Computed values

gas-phase reaction Ir(MeCp)(chd) + H2 → IrH(chd) + MeCpH, chd: 1,3-cyclohexadiene by r2SCAN-D4//PBE0-D3(BJ) (remark: not checked against measurements; the saddle lies below the separated products; oxidative addition wasn't searched) → Δ‡H (one step, 298 K, from separated reactants) 132.3 kJ mol⁻¹
α-cristobalite SiO2(101) with 4.9 single silanols per nm², reaction O-H* + SiMe3Cl + H2O → O-SiMe3* + HCl + H2O (first ligand exchange), 1.63 nm² cell by transition-state theory on ωB97M-V//r2SCAN+rVV10 with a CCSD(T) cluster correction (remark: r2SCAN+rVV10 missed its lab check on barriers) → log10 k (s⁻¹) for barrier crossing from the adsorbed state, 100 °C -6.3, log10 k (s⁻¹) for barrier crossing from the adsorbed state, 200 °C -2.7, log10 k (s⁻¹) for barrier crossing from the adsorbed state, 300 °C -0.3, log10 k (s⁻¹) for barrier crossing from the adsorbed state, 400 °C 1.3
amorphous InGaZnO4 of low density (5.53 g/cm³), Zn atom (bonded to 4 O; 3.28 Å from the defect) at an O vacancy (charge 0; the missing O was bonded to 2 In and 1 Ga; nearest metals In at 1.5 Å, In at 2.0 Å, Ga at 2.9 Å, Ga at 3.2 Å and In at 3.2 Å) by LAK on r2SCAN geometries (remark: such values missed their lab check; a learned potential made the glass; the sign means little, as η is near 1) → nuclear quadrupole coupling constant C_Q of ⁶⁷Zn 46.1 MHz
a-GaZnO (Ga:Zn = 2:1), O atom (neighbours Ga at 1.90 Å (which has 4 O), Zn at 1.98 Å (4 O), Zn at 2.05 Å (4 O), Zn at 2.10 Å (4 O); 1.75 Å from the defect) at an O vacancy (charge +2; the missing O was bonded to 2 Ga and 2 Zn; nearest metals Ga at 1.8 Å, Zn at 2.3 Å, Zn at 2.6 Å, Ga at 2.6 Å and Zn at 3.0 Å) by r²SCAN (remark: such values missed their lab check; a learned potential made the glass; includes a lasting rearrangement of the glass) → ¹⁷O quadrupole coupling constant (C_Q) -5.81 MHz, quadrupolar asymmetry parameter η_Q 0.68
reaction NbI5(g) + 2 SiHCl3(g) + 9/2 H2(g) → NbSi2(s) + 6 HCl(g) + 5 HI(g) by ωB97M-V with measured sublimation enthalpies and rev-vdW-DF2's formation energy of the solid (remark: this method missed its lab check) → reaction enthalpy at 298 K 4.51 eV
the gas-phase dissociative electron attachment e⁻ + GaMe2(StBu) → GaMe(StBu)⁻ + CH3 by B2GP-PLYP-D3(BJ)//ωB97X-D3(BJ) (remark: not checked against measurements) → 0 K thermochemical threshold energy 1.50 eV
AbbA BcA-stacked parallel PtSe₂-on-GaSe heterobilayer, sites lettered from the bottom, anions in capitals, strained to a common lattice by HSE06-D3(BJ) on r2SCAN+rVV10 geometries (remark: not checked against measurements) → potential step (top vacuum minus bottom vacuum) -173.4 mV
otherwise clean Si(001)-2x1 strained in plane by +1.5%, reaction SiH2Cl* → SiH2* + Cl* (decomposition of an adsorbed fragment; the group's Cl moves to a surface Si atom that is three or more bonds from its site, and its Si atom bonds to a surface Si atom that is two bonds from its site) at the two atoms of one dimer (Si-SiH2Cl and Si-Cl), 2.44 nm² cell by r2SCAN+rVV10 (remark: this method missed its lab check on barriers; a bare dimer is flat rather than buckled in some state; on this stretched face a flat dimer may be lower; the path was followed in a higher electronic state) → activation barrier relative to the start of the reaction pathway 0.86 eV, reverse activation barrier E_a(rev) 1.60 eV, effective energy barrier (largest climb from any state to any later state on the path) 0.86 eV
native cobalt oxide, modelled as wurtzite CoO(0001) with 5.7 bridging OH/nm², MoCl5 adsorbed on a full inhibitor layer of butanethiol (bound by BuSH + OH* → C4H9S* + H2O; 5.7 per nm²), 1.40 nm² cell by r2SCAN+rVV10 → minimum Cl(molecule)–H(inhibitor) distance 2.78 Å, h(Mo) of the precursor above the uppermost heavy atom of the unperturbed layer 2.9 Å, net Bader charge of the adsorbed molecule -0.39 e
gas-phase oxidative addition Ru(cymene) + SiH2Cl2 → Ru(SiH2Cl)(cymene)Cl, cymene: p-cymene by PW6B95-D3(BJ)//ωB97X-D3(BJ) (ωB97X-V for some structures) (remark: the same calculation in ωB97M-V missed its lab check on transition metals' reaction enthalpies) → H(products) − H(reactants) at 298 K -220.7 kJ mol⁻¹
monoclinic HfO2 (space group P21/c), Os on Hf's site, net spin 3 μB at charge +1 and 2 μB at charge 0 by HISS (remark: the host also self-traps holes; such values missed their lab check) → vertical PL energy, valence band hole captured by the defect at q = 0 2.15 eV, vertical excitation energy from the VBM to the defect level, initial charge state +1 3.98 eV
first transition state in the aqueous cleavage of the Si-O bond of Si(OH)2-O in the ring Si(OH)2O(Si(OH)2O)2 (a cluster model of strained SiO2) by HF, 3 further explicit waters, etchant at 1 mol/L, associative path; at this point: Si-F forms and H transfer by B3LYP-D4/C-PCM → Si–O distance to the leaving group 1.651 Å, modulus of the imaginary frequency ω_i 169 cm^-1, d(Si–F) of the forming bond 2.123 Å, angle of the bond being formed to the leaving-group bond 82 degrees